Ga-Zn-O in the amorphous phase (Ga:Zn at. ratio 1:1), O atom (bonded to 1 Ga and 3 Zn; 3.44 Å from the defect) at an O vacancy (charge 0; the missing O was bonded to 2 Ga and 1 Zn; nearest metals Ga at 1.4 Å, Zn at 1.9 Å, Ga at 2.0 Å, Ga at 3.3 Å and Ga at 3.4 Å)
functional: r2SCAN
remark: such values missed their lab check; a learned potential made the glass
quadrupole coupling C_Q of ¹⁷O: 2.15 MHz
field-gradient asymmetry η: 0.23

MgZn3Se4 (P-43m), point defect N_i, an ordered alloy
functional: r²SCAN with HSE06 band edges
remark: a lower state may be missing
highest stable charge: 1 e
lowest stable charge: -1 e

polar orthorhombic (Pca21) HfO2 with Be on 3.12% of the cation sites and compensating vacancies on 1.56% of the O sites, (111) film at -2% biaxial strain, one quasi-random Hf31BeO63 cell, uniform polarization reversal with the polar and spacer layers swapping roles
functional: PBEsol
remark: the same calculation in r2SCAN+rVV10 missed its lab check; real films switch at far lower fields
intrinsic coercive field from the path's steepest slope (forward): 12.9 MV/cm
intrinsic coercive field from the path's steepest slope (backward): 20.2 MV/cm

H/InN(0001), with the reaction site excluded from the H coverage, reaction SiH2Cl2(g) + NH2* → NH(SiH2Cl)* + HCl(g) (exchange with a surface group; the two bonds swap partners) at a surface In atom, H on three top atoms in four, a neighbouring In bears H, 1.30 nm² cell
functional: transition-state theory on RPBE//r²SCAN+rVV10
remark: not checked against measurements; a higher saddle may lie on the way; the saddle may be that of another motion; the surface rearranged as it relaxed
log10 of the rate of crossing the barrier in s⁻¹ (from the gas at 1 Torr, per free site, 400 °C): -2.2
log10 of the rate of crossing the barrier in s⁻¹ (from the gas at 1 Torr, per free site, 550 °C): -1.3
log10 of the rate of crossing the barrier in s⁻¹ (from the gas at 1 Torr, per free site, 700 °C): -0.6
log10 of the rate constant of crossing the barrier in s⁻¹ (from an intermediate, 400 °C): 2.5
log10 of the rate constant of crossing the barrier in s⁻¹ (from an intermediate, 550 °C): 4.6
log10 of the rate constant of crossing the barrier in s⁻¹ (from an intermediate, 700 °C): 6.1

gaseous Hf(OH), name: hydroxohafnium
functional: binary-encounter-Bethe (BEB) theory on Hartree-Fock orbitals with an ωB97M-V threshold
remark: not checked against measurements; its ionization threshold is unsure
electron-impact ionization rate coefficient (Maxwellian electrons, kT = 2 eV): 2.4e-15 m³/s
electron-impact ionization rate coefficient (Maxwellian electrons, kT = 3 eV): 9.8e-15 m³/s

amorphous oxide with a metal composition of In:Ga:Zn = 2:1:3, In atom (bonded to 6 O at 2.11 to 2.24 Å), defect-free, quenched sample 3
functional: r2SCAN
remark: such values missed their lab check, which had only other elements; a learned potential made the glass
quadrupole coupling C_Q of ¹¹⁵In: -172 MHz
field-gradient asymmetry η: 0.67

diamond cubic elemental silicon, point defect K_Si, neutral, 1 unpaired electron, K relaxed off the site, 1e20 defects/cm³
functional: PBEsol (partly with r²SCAN force constants) + T-matrix and Boltzmann transport
remark: the same calculation in r2SCAN missed its lab check; leaves out scattering by the defect's spin or reorientation; from a small supercell, whose images affect the defect strongly; rough, as an atom is too loosely held to be harmonic; rough, as it relaxed to another structure than r2SCAN's; that move may be an artifact of one k-point; sensitive to a small gap between the defect's levels
mean phonon-defect scattering rate (1 THz): 1.8 ns⁻¹
mean phonon-defect scattering rate (1.5 THz): 51 ns⁻¹
mean phonon-defect scattering rate (2 THz): 370 ns⁻¹
mean phonon-defect scattering rate (3 THz): 170 ns⁻¹
mean phonon-defect scattering rate (4 THz): 180 ns⁻¹
mean phonon-defect scattering rate (6 THz): 180 ns⁻¹

monoclinic HfO2 (P21/c), Sc on Hf's site next to W on Hf's site, charge -1, spin 1, about C1 symmetry, nucleus: O with 2 Hf at 2.04 to 2.10 Å and 1 W at 2.06 Å, 2.06 Å from the atom with the most spin
functional: PBEsol on HSE06 geometries
isotropic ¹⁷O hyperfine coupling a: 3.02 MHz
axial ¹⁷O hyperfine coupling b (A∥ = a + 2b): -2.81 MHz
quadrupole coupling eQVzz/h of ¹⁷O: -2.68 MHz
net spin on the atom (in its Voronoi cell): 0.092 electrons

tantalum(IV) carbide (TaC) (Fm-3m), vacancy-mediated Rh diffusion, on Ta's site, paired with a vacancy of Ta
functional: r2SCAN
remark: this method missed its lab check
activation energy of diffusion at a fixed vacancy concentration: 4.29 eV

amorphous In-Ga-Zn oxide (In:Ga:Zn = 1:4:1), O atom (bonded to 3 Ga; to 2 Ga without the defect; 2.34 Å from the defect) at interstitial H (charge -1; as H on metal; nearest metals Ga at 1.6 Å, Ga at 1.6 Å, Ga at 2.5 Å, Ga at 3.1 Å and Ga at 3.3 Å)
functional: LAK on r²SCAN geometries
remark: such values missed their lab check; a learned potential made the glass; usually not the lowest form at this charge; includes a lasting rearrangement of the glass
quadrupole coupling C_Q of ¹⁷O: 3.80 MHz

β-Si3N4(0001) with 6.0 NH2/nm² and 6.0 NH/nm², band of the wag of H bonded to two B (mixed with the twist of BH2 bonded to B and N; wag of BH2 bonded to B and N; one mode per cell) at the reacting site after the step N-H* + B2H6 → N-B2H5* + H2, 1.5 nm² cell
functional: PBEsol
remark: not checked against measurements; the product may have lower forms
infrared intensity (per cell, field normal to the surface): 0.2 km/mol

rutile (titanium(IV) oxide), point defect Ga_Ti, net spin 1 μB at charge 0 and 0 μB at charge -1
functional: HSE06
remark: depends on the cell's size; from an extrapolated curve; such values missed their lab check
relaxation energy (charge 0, from the geometry of charge -1): 1.21 eV
Huang Rhys factor (charge 0, from the geometry of charge -1): 39

carborundum (SiC) (F-43m), S on C's site at the C core of the Lomer edge dislocation, Burgers vector 1/2⟨110⟩, line along ⟨110⟩, glide plane (001), core structure: 5/7 ring, one defect per 12.3 Å of line
functional: r2SCAN
remark: this method missed its lab check in Si; the crystal between the cell's cores is strongly sheared
binding energy to the dislocation (positive if they attract, charge +2): 1.03 eV

beta-Ga2O3 (C2/m), Al on Ga's site next to Li on Ga's site, charge -1, spin 1/2, on the Ga site with 4 O at a mean 1.84 Å and the Ga site with 6 O at a mean 2.00 Å, about C1 symmetry, nucleus: O with 2 Ga at 1.78 to 1.84 Å and 1 Li at 1.83 Å, 2.94 Å from the atom with the most spin
functional: r²SCAN on HSE06 geometries
remark: in a test radical the isotropic part was over 25% off the all-electron value
isotropic ¹⁷O hyperfine coupling a: -6.90 MHz
axial ¹⁷O hyperfine coupling b (A∥ = a + 2b): -7.99 MHz

hydroxylated α-Al2O3(0001), with 15.3 bridging OH per nm², band of the antisymmetric C-H stretch of CH3 bonded to O (4 modes per cell) at the reacting site after the step O-H* + SiPh(OMe)3 → O-SiPh(OMe)2* + MeOH, 1.4 nm² cell
functional: r²SCAN+rVV10
remark: such values missed their lab check in r2SCAN+rVV10; the product may have lower forms
harmonic wavenumber of the band's lowest mode: 3062 cm-1
harmonic wavenumber of the band's highest mode: 3093 cm-1
harmonic wavenumber (as seen by a field normal to the surface): 3080 cm-1
harmonic wavenumber (as seen by a field parallel to the surface): 3072 cm-1

InP (F-43m), Si on P's site at the In core of the Lomer edge dislocation, Burgers vector 1/2⟨110⟩, line along ⟨110⟩, glide plane (001), core structure: 5/7 ring, one defect per 16.7 Å of line
functional: dielectric-dependent r²SCAN hybrid on r²SCAN geometries
remark: the same calculation in r2SCAN missed its lab check in Si; the core shifts or is rebuilt, so it depends on the defects' spacing; includes the potential of a charged line, which depends on the cell; the crystal between the cell's cores is strongly sheared
binding energy to the dislocation (positive if they attract, Fermi level at mid-gap, charge +1 at the core and -1 in the bulk): 0.56 eV

α-cristobalite SiO2(101) with a single-silanol density of 4.9 nm⁻², band of the C-H stretch of CH bonded to two O (one mode per cell) at the reacting site after the step O-Ru(C5H5)* + HCOOH → O-Ru(O2CH)* + CpH (earlier: RuCp2 binds at O-H and loses Cp as CpH), 1.6 nm² cell
functional: rev-vdW-DF2
remark: the product may have lower forms
mean length of the stretching bonds: 1.102 Å

SiH4* + Br* → SiH3* + HBr* on Si-terminated tetragonal MoSi2(112) at a precoverage of 6.5 Br/nm², 1.24 nm² cell
functional: optB88-vdW//rev-vdW-DF2
remark: the same calculation in rev-vdW-DF2 missed its lab check on clean surfaces' barriers; the surface itself rearranges; the layer has a lower arrangement that the search missed; the layer rearranges into a higher form than its reference, and a lower one may exist
activation barrier from the separately adsorbed reactants: 2.26 eV

monoclinic ZrO2 (P21/c), Pb on Zr's site, charge -1, spin 1/2, about C1 symmetry, nucleus: O with 3 Zr at 2.10 to 2.22 Å and 1 Pb at 2.43 Å, 2.43 Å from the atom with the most spin
functional: HSE06
remark: this charge is never the stable one
isotropic ¹⁷O hyperfine coupling a: -38.0 MHz
axial ¹⁷O hyperfine coupling b (A∥ = a + 2b): -7.77 MHz
quadrupole coupling eQVzz/h of ¹⁷O: -1.36 MHz
field-gradient asymmetry η: 0.16
net spin on the atom (in its Voronoi cell): 0.055 electrons
net s spin on the atom (in its PAW sphere): 0.004 electrons

Th diffusing along the Ir(111)/TiN(111) CSL interface (Ti termination), matched at 16:13 surface cells, rotated by 13.9°, TiN strained by 0.8% and 0.8%
functional: RPBE
remark: the same calculation in r2SCAN missed its lab check; an idealized interface
activation energy including any defect formation (along [-101]): 2.65 eV
activation energy including any defect formation (along [1-21]): 2.65 eV
activation energy in the easiest direction minus the bulk's: -0.21 eV
activation energy in the easiest direction minus the bulk's, plus the segregation energy: -0.84 eV

reaction Pt(PF3)2* → Pt(PF3)* + PF3* on Si-terminated PtSi(011) (axes b < a < c) precovered with 10.1 Si per nm², 1.58 nm² cell
functional: optB88-vdW//rev-vdW-DF2
remark: the same calculation in rev-vdW-DF2 missed its lab check on clean surfaces' barriers
activation barrier from the adsorbed reactant: 0.42 eV
reverse activation barrier from the separately adsorbed products: 0.25 eV

bixbyite In2O3 (Ia-3), Cd on In's site, on the In site with 6 O neighbours at a mean 2.19 Å, net spin 1 μB at charge 0 and 0 μB at charge -1
functional: HISS
remark: the host also self-traps holes; such barriers missed their lab check, and real ones can be far lower
Marcus capture barrier (hole capture at charge -1): 0.04 eV

diamond (carbon), point defect Pt_C, net spin 2 μB at charge 0 and 3 μB at charge -1, in a metastable form at charge 0
functional: HISS
mass-weighted displacement ΔQ between the charge states (0/-1): 1.18 amu^½ Å
largest displacement of an atom between the charge states (0/-1): 0.10 Å

single Si vacancy in the near-interface region of Si2N2O on (001)-oriented Si, 2.3 Å into the Si from interface 1, at a site bonded to 4 Si
functional: HSE06
remark: one site in one model
net spin moment (charge state -1): 1 μB
shortest distance across the vacancy, Si-Si (charge state -1): 2.58 Å
largest Hirshfeld spin of one atom, on Si (charge state -1): 0.43 μB

amorphous In-Ga oxide (In:Ga = 1:5), Ga atom (bonded to 4 O at 1.80 to 1.91 Å), defect-free, quenched sample 4
functional: HSE06 on r²SCAN geometries
remark: such values missed their lab check; a learned potential made the glass
quadrupole coupling C_Q of ⁷¹Ga: -17.8 MHz

[MoO(C6H5O7)(H2O)2](aq), distorted octahedral, doublet, ligand bound by 1 alcohol O and 2 carboxyl O, protonated at carboxyl O; ligand, in any protonation state: citrate
functional: B3LYP-D4/C-PCM with no outer waters
O-H bond length of the most positive H: 0.974 Å
zero-point energy: 450.6 kJ/mol
coordination number of Mo: 6

one adsorbed Mn atom on a (0001)-oriented Ru substrate compressed by 1.5% along both in-plane directions
functional: transition-state theory on r²SCAN+rVV10
remark: not checked against measurements
rate per path of hopping in the easiest direction (25 °C): 1.1e+10 s⁻¹
rate per path of hopping in the easiest direction (100 °C): 3.3e+10 s⁻¹

Al3Zr (I4/mmm), free-standing 2.8 nm thick (001) film, D023 structure, 19 atomic layers, both faces Al-terminated and cut 2.14 Å above the next Al/Zr layer, 300 K, current along [010]
functional: PBEsol + non-self-consistent spin-orbit coupling on rescaled r²SCAN geometries
remark: not checked against measurements
ballistic conductance per width: 16.7 G₀/nm
ballistic conductance per cross-sectional area: 0.464 ×10¹⁵ S/m²
ratio to the bulk's ballistic conductance per area: 1.05
ratio to the bulk's conductivity (at the same constant relaxation time): 0.951

4H-SiC/SiO2 heterostructure formed on the polar faces, Si dangling bond (backed by three C) with added SH (charge 0; 0.8 Å into the amorphous SiO2 from the interface at the Si face (0001) of 4H-SiC; nearest its centre are S at 0.8 Å, H at 1.3 Å and Si at 1.7 Å) in a stack
functional: PBEsol on HSE06 geometries
remark: atoms' shifts narrowly missed their lab check; one small model of the interface
initial-state Si 2p binding-energy shift caused by the defect (one atom 3.0 Å from the defect's centre): 0.07 eV
initial-state O 1s binding-energy shift caused by the defect (one atom 3.0 Å from the defect's centre): -0.41 eV
initial-state C 1s binding-energy shift caused by the defect (one atom 3.1 Å from the defect's centre): 0.19 eV
initial-state Si 2p binding-energy shift caused by the defect (one atom 3.2 Å from the defect's centre): 0.05 eV
initial-state O 1s binding-energy shift caused by the defect (one atom 3.3 Å from the defect's centre): 0.11 eV
initial-state Si 2p binding-energy shift caused by the defect (one atom 3.3 Å from the defect's centre): -0.32 eV

In-Ga-O in the amorphous phase (In:Ga at. ratio 2:1), In atom (with a share of the trapped electrons; neighbours O at 2.14, 2.29, 2.37 and 2.49 Å; H at 2.03 Å; nearest metal Ga at 2.77 Å; 1.65 Å from the defect) at an O vacancy holding one H (charge -1; as H on metal; the missing O was bonded to 1 In and 2 Ga; nearest metals In at 1.7 Å, Ga at 1.9 Å, Ga at 2.4 Å, In at 3.2 Å and Ga at 3.4 Å)
functional: r²SCAN ΔSCF
remark: not checked against measurements; a learned potential made the glass; it may ionize in a larger cell; metals trap two of the electrons, and in HSE06 such forms are almost never as stable as charge +1; without the cell's charged background, about 0.2 eV higher per unit of positive charge
core-level In 3d binding-energy shift (relative to its element's mean in the defect-free film): -0.30 eV

O-terminated TiN(111) (1 ML of O on the sites of the next N layer, with H on one third of the O atoms), Hf atom (in C8H27HfN4; bonded to 4 N, and to O of the surface) of reacted Hf(NMe2)4 (turned into C8H27HfN4 (with H3 from the slab, on O)), coverage 0.62 per nm²
functional: r²SCAN ΔSCF on r²SCAN+rVV10 geometries
remark: its lab check passed, but had no case like this; an idealized termination; its calibration, in a metal, may not carry over; other products may be lower; less sure for a transition metal in a compound
core-level Hf 4f7/2 binding energy (from the Fermi level, calibrated to one measured line): 17.06 eV

SiH2I on nickel-terminated δ-Ni2Si(100) (axes b < a < c) with a pre-existing silicon coverage of 13.4 atoms per nm², 1.05 nm² cell
functional: rev-vdW-DF2
remark: the surface itself rearranges
net Bader charge on the adsorbate: -0.05 e
work function change on adsorption: -0.18 eV
highest harmonic wavenumber of the adsorbate: 2154 cm-1